1. pentatitanium trisilicide (P6<sub>3</sub>/mcm), dissolved Cr, rich limits from the elemental reference phases or the onset of spontaneous vacancy formation, neglecting secondary compound phases: optB86b-vdW on r²SCAN geometries (remark: not checked against measurements; this route is in doubt) Ti-rich equilibrium activation enthalpy of interstitial diffusion, with its most stable site as the zero of energy 1.87 eV, Si-rich equilibrium activation enthalpy of interstitial diffusion, with its most stable site as the zero of energy 3.11 eV
2. Ta substituting for Ti at the (131) twin boundary in C54 TiSi<sub>2</sub>, 1.37 solute atoms nm⁻², cell setting with a shortest and c longest: PBEsol (remark: not checked against measurements; the solute's site lies off the boundary plane) energy of segregation from the same kind of site in bulk TiSi<sub>2</sub> to the most stable site (negative if bound) 0.07 eV
3. amorphous TiSi2O6, one Xe atom, at one cell's bottleneck, in a ring of 3 Ti, 6 Si and 9 O atoms, centred 1.66 Å from the nearest atom of the undisturbed glass, closest contact Xe to Ti 2.81 Å, at the transition state: r²SCAN+rVV10 (remark: a learned potential made the glass) highest harmonic normal-mode frequency of the gas species with the glass network fixed 150 cm⁻¹, ω<sub>harm</sub> of the guest (2nd highest mode, fixed host) 70 cm⁻¹
4. ordered In<sub>0.25</sub>Al<sub>0.75</sub>As (P-43m), Ga atom occupying an In lattice site, ordered alloy: HSE06 nearest-neighbour distance d<sub>NN</sub> of Ga (neighbour: As), charge 0 2.47 Å, magnitude of the Ga displacement from its lattice site for defect charge 0 0.00 Å